Computed values

formula, system, method, remark, isotropic ¹⁷O hyperfine coupling a [MHz], axial ¹⁷O hyperfine coupling b (A∥ = a + 2b) [MHz], quadrupole coupling eQVzz/h of ¹⁷O [MHz], net spin on the atom (in its Voronoi cell) [electrons]
low quartz (SiO2), "vacancy–C defect pair (Va(O)–C(Si)), charge +1, spin 1/2, about C1 symmetry, nucleus: O with 2 Si at 1.62 Å, 1.62 Å from the atom with the most spin, the lower in isotropic coupling's size of 2 such", PBEsol on HSE06 geometries, this charge is never the stable one, -88.9, -7.18, -5.20, 0.055
monoclinic HfO2, "Y incorporated on the Hf sublattice (Y(Hf)), charge 0, spin 1/2, about C1 symmetry, nucleus: O with 2 Hf at 1.99 to 2.10 Å and 1 Y at 2.16 Å, 2.9 Å from the atom with the most spin", PBEsol on HSE06 geometries, "a lower, rearranged state exists", -4.11, -7.84, -1.03, 0.051